DFT results

Within PET-OMat-S (machine-learned potential), a Ga3PAsSb(11-20) slab (space group P3m1, #156) (film 4.1 angstroms in thickness) is found to have a surface energy σ of 0.39 J m-2. a rock-salt magnesium selenide(0 0 1) slab (film 8.2 angstroms in thickness) was studied in MACE-MPA-0+D3(BJ) (machine-learned potential), where its surface energy σ equals 0.60 J m-2. a PtZrSi2(1 0 0) slab (space group Pmn21, #31) (film 6.1 angstroms in thickness) was studied in PET-MAD-S 1.6 (machine-learned potential), where its surface energy σ equals 1.47 J m-2. The (110) surface of MgO (space group Fm-3m) (9.0 Å film) was studied in revTPSS, where its surface energy σ equals 2.36 J m-2. Measurements on MgO (Fm-3m) find a mean surface energy of 1 J/m² (298 K, in vacuum).